DFT results

FrAl(SO4)2 in P-3 by r²SCAN + spin-orbit coupling -> spin splitting of the valence band 0.00 meV, valence-band spin-splitting coefficient α 0.00 eV Å, conduction-electron spin splitting 0.00 meV, conduction band spin splitting parameter αc 0.00 eV Å
GaHTe in Cm by r²SCAN + spin-orbit coupling -> spin splitting of the valence band 0.00 meV, valence-band spin-splitting coefficient α 0.06 eV Å, conduction-electron spin splitting 2 meV
YMgInCl6 in P-31c by r²SCAN + spin-orbit coupling -> spin splitting of the valence band 0.00 meV, valence-band spin-splitting coefficient α 0.00 eV Å, conduction-electron spin splitting 0.00 meV, conduction band spin splitting parameter αc 0.00 eV Å
Sr4Bi2O in I4mm by r²SCAN + spin-orbit coupling -> spin splitting of the valence band 0.00 meV, conduction-electron spin splitting 0.00 meV
barium oxalate (BaC2O4) in P-1 by r²SCAN + spin-orbit coupling -> spin splitting of the valence band 0.00 meV, valence-band spin-splitting coefficient α 0.00 eV Å, conduction-electron spin splitting 0.00 meV, conduction band spin splitting parameter αc 0.00 eV Å
PbTiO4 in I4_1md by r²SCAN + spin-orbit coupling -> spin splitting of the valence band 0.00 meV, conduction-electron spin splitting 0.00 meV, conduction band spin splitting parameter αc 0.07 eV Å
CeSe2Br2 in P-1 by r²SCAN + spin-orbit coupling -> spin splitting of the valence band 0.00 meV, valence-band spin-splitting coefficient α 0.00 eV Å, conduction-electron spin splitting 0.00 meV, conduction band spin splitting parameter αc 0.00 eV Å
K6U2Mo4O21 in P-1 by r²SCAN + spin-orbit coupling -> spin splitting of the valence band 0.00 meV, valence-band spin-splitting coefficient α 0.00 eV Å, conduction-electron spin splitting 0.00 meV, conduction band spin splitting parameter αc 0.00 eV Å